{"formula": "amorphous LaAlO3 network", "case": "reaction Al-O + H2O → Al-OH + H-O of one molecule with one Al-O bond, at one 1.76 Å bond picked for a low transition state and for a low product, with the attacked Al bonded to 4 O, and the leaving O to 2 Al and 1 La at angles of 95° and 121° to the bond", "xc": "r²SCAN+rVV10", "remark": "barely checked against measurements; a learned potential made the glass; other bonds change too; probably about 0.2 eV too low, to judge by coupled cluster on molecules; the search is unsure in glasses with a metal; the attacked bond doesn't fully break; the energy may include a settling of the glass", "transition state energy E_TS (referenced to the free gas and pristine glass) [eV]": -0.33}